According to DFT-HSE06, LaRuCo2 (R3m, rhombohedral) (remark: doubtful: it includes the strain energy of another functional's geometry) has an E_f of -0.14 eV per atom.
According to DFT-HSE06, the (001) surface of Y3Ag8 (C2/m) (10.9 Å film) has a calculated Eg of 0.00 eV.
According to rMS-RPBEl, a neutral Sn vacancy defect (site 2 of 2) in MgCd2Sn2Se5 (Cm, monoclinic) (supercell size: 30 atoms) has a density of states within about 0.4 eV of the Fermi energy of 0.233 states/eV per atom.
According to DFT-PBEsol, a neutral Ga vacancy defect (site 3 of 5) in Ga5N2P2Sb (Cm, monoclinic) (supercell size: 30 atoms) has a greatest distance moved by any host atom of 0.373 angstrom.
At the DFT-r2SCAN level, CdSnO2(001) (P21/m, monoclinic) (15.3 Å thick layer) shows a calculated minimum direct energy gap of 1.520 eV.
According to DFT-PBEsol, a neutral Sr vacancy defect (16-fold site) in Li4Sr3Si2N6 (C2/m, monoclinic) (45-atom supercell, elemental reference states) (remark: doubtful) has a defect formation energy of 3.90 eV.
At the HSE12 level, a Ta dopant on a vanadium site in NaZr2VF11 (C2/m, monoclinic) (1 of 4 replaced) shows a calculated widest gap in the density of states around EF of 2.171 eV, a calculated E_gap (HOMO-LUMO) of 1.426 eV, a net μ_spin per cell of 6 μB and a maximum local spin moment of 2.470 μB.
According to HISS, a sheet of HfTaS2Se2 has a calculated widest gap in the density of states around EF of 0.446 eV.